First-principles data

β-Bi2Mo2O9 by PBE0 => theoretical minimum direct band gap 4.76 eV [experimental value: band gap 3.1 eV]
La2S3 (lanthanum sesquisulfide) [Pnma, #62] by PBE => theoretical minimum direct band gap 1.03 eV [experimental value: La2S3 (γ, Th3P4-defect structure, I-43d): optical gap 2.8 eV]
Cs2HgSn3S8 (cesium mercury tin sulfide) [P2_12_12_1, #19] by optB86b-vdW => theoretical minimum direct band gap 1.47 eV [experimental value: band gap 2.72 eV (orthorhombic)]
orthorhombic dicalcium germanide, with r2SCAN cell and atomic positions by r²SCAN0 => theoretical minimum direct band gap 1.51 eV